Q: What does optB88-vdW//rev-vdW-DF2 give for Ti(CH3)(ads) on TiN(100) with N/Ti termination (remark: the same calculation in rev-vdW-DF2 missed its lab check)?
A: The formation energy w.r.t. Ti(s) + CH4(g) + H2(g) is 1.71 eV.

Task: estimate the PBE0-D3(BJ)/SMD//B3LYP-D4 result for the aqueous cleavage of the Si-F bond of SiF3-F by HO2⁻ (keeping its O-O bond) (3 additional explicit water molecules, 1 M etchant, associative mechanism) (remark: this method missed its lab check).
Answer: Gibbs energy of the fourth transition state relative to the separated reactants (Si-F breaks and 3 H transfers, 25 °C) -27.1 kJ/mol and relative Gibbs energy of the post-reaction complex (25 °C, separated reactants as zero) -59.1 kJ mol⁻¹